DFT results

bare TiN(100) versus amorphous Si3N4 with 4.3 NH2 and 4.3 NH per nm², initial uptake of tricarbonyl(2,3-dimethylbutadiene)ruthenium after the inhibitor acetic acid (100 Pa; a full layer wherever it stays), precursor at 10 Pa
functional: transition-state theory on rev-vdW-DF2//r²SCAN+rVV10 (no better than guessing on published processes)
remark: this method missed its lab check on sticking probabilities; first steps on ideal surfaces, not a film's selectivity; one patch of a glass that a learned potential made; the slab has a lower form; this approach missed its lab check on selectivity; uptake on Si3N4 may be too low; uptake on TiN(100) may be too low
orders of magnitude in uptake-rate ratio, TiN(100) over Si3N4, at 150 °C: -24.3
orders of magnitude in uptake-rate ratio, TiN(100) over Si3N4, at 250 °C: -19.5
orders of magnitude in uptake-rate ratio, TiN(100) over Si3N4, at 350 °C: -15.3